Calculated properties

| Crystal | Space group | Theory | Remark | Result |
|---|---|---|---|---|
| Cd2CuInS4 | I-42m | DFT-r2SCAN | no self-trapped carrier was found | hole self-trapping energy 0.00 eV |
| As2MnTi(20-21) | P-3m1 | DFT-r2SCAN | - | surface energy 1.22 J/m2 |
| GeSSe | I212121 | DFT-r2SCAN | - | volume 26.3 Å³/atom |
| O5Sr3Ti(101) | I4/mcm | r²SCAN+rVV10 | about 2.7 eV less on a face of like energy; the crystal distorts in a learned potential | semilocal electron affinity 1.36 eV; semilocal ionisation energy 4.77 eV |
| Fe4O9Ti2 | C2/c | r²SCAN+U | - | density 4.89 g/cm³; energy above competing phases 11 meV/atom |
| Ag4Cu3(001) | I4/mmm | DFT-r2SCAN | - | adsorption energy of H by r2SCAN 0.23 eV; adsorption energy of OOH by r2SCAN 3.666 eV; adsorption energy of H less that of OOH by r2SCAN -3.43 eV |
| ordered Mg0.75Zn0.25O | P-43m | DFT-HSE06 | - | calculated least direct gap 4.45 eV |
| RuSb2U | P4/nmm | r²SCAN+rVV10 | - | energy of formation -0.50 eV/atom |